DFT results

A two-dimensional (2D) nanosheet of ZrTe2 (P-3m1, trigonal) (5L) was studied in DFT (PBE), where its calculated VBM–CBM gap equals 0.00 eV.

Within DFT (r2SCAN), the (0 0 1) facet of rock-salt InP (film 16.4 angstroms in thickness) is found to have a work function of 4.71 eV. In experiments on InP (zincblende, F-43m), the work function is 4.65 eV (5e+15 carriers per cm³, 300 K, n-type, photoemission).